BaLa₂Ga₃ (#123) by DFT-PBEsol -> ΔHf -0.47 eV per atom
Ga2SSe2 (Cm) by DFT-PBEsol -> V/N 23.3 Å^3/atom
NbRhIr₂ (#123) by DFT (LDA) -> in-plane ρλ product 10.54 10⁻¹⁶ Ω m², c-axis resistivity scaling figure of merit (ρ0λ) 11.83 10⁻¹⁶ Ω m²
Na₂Al₂OSe₃ (#5) by DFT-HSE06 -> V/N 22.2 Å^3/atom
LiSr2NS (P4/mmm) by DFT-r2SCAN -> hole conductivity effective mass (directional harmonic mean) 0.749 m0, median optical transition energy E_med 5.390 eV
RuAuZnSn (F-43m) by HSEsol -> density of electronic states g(E) within roughly 0.2 eV on either side of the Fermi level 0.599 states/eV per atom, mean carrier speed at the Fermi energy 5.628 10⁵ m/s
Ga₆BAs₇ (#160), on the lattice of Al6BAs7 by PET-MAD-S 1.6 (machine-learned potential) (remark: without LO-TO splitting) -> highest-frequency Γ mode without LO–TO splitting 614 cm⁻¹
Ga₂S₂Te (#9), -1.5% uniaxial strain along [100] by DFT-PBEsol -> strain energy Es 0.989 meV/atom, σ (uniaxial, tension positive) -0.861 GPa
Ag₃Cu (#194) by DFT-r2SCAN -> density of electronic states g(E) within roughly 0.2 eV on either side of the Fermi level 0.289 states/eV per atom
In2AlGaS4 (C2) by DFT-PBEsol -> ΔHf -0.63 eV per atom
InAl₂N₃ (#164), +1.6% uniaxial strain along [11-20] by DFT-r2SCAN -> V/N 9.8 Å^3/atom
GaCl₂I (#12), at 4.5 GPa by r2SCAN+rVV10 -> V/N 26.5 Å^3/atom
Ba4MgAl (P4/mmm) by DFT-HSE06 -> C33 19.06 GPa, C44 9.80 GPa, Hill-averaged Poisson ratio 0.191, longitudinal wave velocity of the polycrystalline aggregate 2.805 km/s, transverse wave speed cT in a polycrystalline solid 1.734 km/s, elastic Debye temperature θD 156.7 K
CdCN2 (I-42d), -1.5% biaxial strain in the (100) plane by PET-OMAD-S+D3(BJ) (machine-learned potential) -> strain energy Es 1.182 meV/atom, average in-plane stress (tensile positive) -0.732 GPa
InAl3AsSb3 (R3m) by SevenNet-0 (machine-learned potential) -> ΔHf -0.21 eV per atom
Ti₆PdAu (#200) by DFT-HSE06 -> calculated energy band gap 0.00 eV
Lu4Si3GeO14 (Pm) by DFT-HSE06 -> calculated lowest direct bandgap 6.358 eV
Y₂GaAl (#123) by DFT-r2SCAN -> 300 K lattice-scattering resistivity in the basal plane 22.35 μΩ cm, c-axis ρe-ph at 300 K 22.55 μΩ cm, λe-ph 0.279, electronic mean free path ℓ at 300 K 9.892 nm
Ba₂Sr₂Ag (#123), on the lattice of Ba2Sr2Cu by DFT-HSE06 -> calculated energy band gap 0.00 eV
BaPt₂Zn₃ (#191) by r2SCAN+D3(BJ) -> V/N 19.2 Å^3/atom
RuW₂N₃ (#155) by DFT-PBEsol -> lowest ω_opt(Γ) (< 0 if imaginary) -167.8 cm⁻¹
MgLaMn₂Al (#119) by DFT-HSE06 (remark: doubtful: it relaxed to a cell whose proportions differ from the given one's by over 8%) -> bulk elastic modulus 50 GPa
LaAlH₆ (#225) by evGW@r2SCAN -> calculated energy band gap 5.18 eV
SbNSe (#14) by PBEsol+D3(BJ) (remark: doubtful: it includes the strain energy of another functional's geometry) -> ΔHf 0.05 eV per atom